First-principles data

We ran transition-state theory on r²SCAN+rVV10 on the reaction Si-O + NH3 → Si-NH2 + H-O of one molecule with one Si-O bond in Si40O40N18C10H14 model of amorphous SiOCN with 11 at.% hydrogen (representative scissile bond of 1.64 Å, attacked Si center 4-fold coordinated by O, departing O 2-fold by Si with a bond angle of 114°) (remark: not checked against measurements; the glass is a bond-switching model; the search may have missed a lower form; no tunnelling or back reaction) and found that its log10(A/s⁻¹) at 25 °C (ZPE term included in A) is 15.6, its log10 of the rate constant in s⁻¹ from the pre-reaction complex at 400 °C is -2.5, its log10(r/s⁻¹) for the per-bond rate r at 400 °C and an equilibrium gas pressure of 1 bar is -9.2, its log10(A/s⁻¹) at 400 °C (ZPE term included in A) is 14.2, its log10 of the rate constant in s⁻¹ from the pre-reaction complex at 900 °C is 4.2 and its log10(r/s⁻¹) for the per-bond rate r at 900 °C and an equilibrium gas pressure of 1 bar is -3.1.
When the reaction Si-N + HBr → Si-Br + H-N of one molecule with one Si-N bond in hydrogenated amorphous silicon carbonitride (a-SiCN:H, 39 at.% H, Si36N22C28H54 cell) (one representative 1.77 Å bond, attacked Si coordinated by 1 N and 3 C, leaving N by 3 Si at 113° and 119° to that bond) is calculated with transition-state theory on r²SCAN+rVV10 (remark: not checked against measurements; the glass is a bond-switching model; the highest of 2 saddles; the molecule is no longer intact at the start; rough, as the saddle's unstable mode wasn't resolved; no tunnelling or back reaction), the log10(A/s⁻¹) at 25 °C (ZPE term included in A) is 12.7, the log10 of the rate constant in s⁻¹ from the pre-reaction complex at 400 °C is 1.2, the log10(A/s⁻¹) at 400 °C (ZPE term included in A) is 12.6, the log10 of the rate constant in s⁻¹ from the pre-reaction complex at 900 °C is 6.1 and the log10(A/s⁻¹) at 900 °C (ZPE term included in A) is 12.6.